## Al2ScN3 in P3m1
AM05 results
directional harmonic mean hole mass ⟨1/m_h*⟩⁻¹: 1.887 m_e

## In2SeS, sheet
PBE0@PBE results
remark: doubtful
electron affinity (EA): 4.23 eV

## InBN2 in P-6m2
DFT (LDA) results
average volume per atom: 13.5 Å³ per atom

## B2 AlNi in Pm-3m, +4.5% biaxial strain in the (111) plane, other dimensions held
PET-MAD-S 1.6 (machine-learned potential) results
frequency of the lowest Γ-point optical mode (negative values denote imaginary frequencies): 238.2 cm^-1

## MnFeP2Se6, ultrathin sheet
DFT (LDA) results
maximum site-projected spin moment: 4.464 Bohr magnetons

## InAlO3 in R32
DFT-PBEsol results
remark: without LO-TO splitting
highest-frequency Γ mode without LO–TO splitting: 668 cm^-1

## trigonal TiVS2Te2 in P3m1, in the MoVS2Te2 lattice
DFT (LDA) results
magnetization M: 0.04 μB/atom

## rhombohedral ordered Ge0.75Sn0.25 in R3m
r2SCAN+rVV10 results
calculated bandgap: 0.00 eV

## orthorhombic NbTi3C4 in Pmmm, -1.2% equibiaxial strain in (001)
DFT-PBEsol results
remark: doubtful: the k-mesh, or the interpolation on it, may be too coarse
N(E) within ~0.2 eV of E_F: 0.242 states/eV per atom

## hexagonal HfWN2 in P-6, biaxially strained by +2.25% in the (0001) plane, cell otherwise fixed
PET-MAD-S 1.6 (machine-learned potential) results
energy difference ΔE with respect to the unstrained lattice: 22.94 meV atom⁻¹
⟨σ_∥⟩ (tension positive): 13.60 GPa

## WMoO6 in I4/mmm, +1.5% biaxial strain in the (100) plane, other dimensions held
DFT-PBEsol results
energy difference ΔE with respect to the unstrained lattice: 8.200 meV atom⁻¹
⟨σ_∥⟩ (tension positive): 6.798 GPa

## hexagonal La2ScAlO6 in P-6m2
PBEsol0 results
calculated bandgap: 5.61 eV